Calculated properties

palladium monosilicide (space group P2$_{1}$3, No. 198), As substituting for Si, 1-in-16 replacement by r2SCAN+rVV10 (remark: doubtful: it includes the strain energy of another functional's geometry) -> substitution energy 0.34 eV
Sc$_{2}$SeTe$_{2}$ (space group R$\bar{3}$m, No. 166), atomically thin sheet, 2L by PBE+D3(BJ) -> average nearest-neighbour interatomic distance 2.818 Å, thickness excluding van der Waals radii 16.40 Å, average layer-to-layer distance 9.712 Å